Computed values

With revTPSS, we obtain for Pb15InTe16 [Im-3m] a magnetic moment per atom of 0.00 Bohr magnetons per atom. With HSEsol, we obtain for Na3Mo3Sb2As [P21/m] a magnetic moment per atom of 0.00 Bohr magnetons per atom.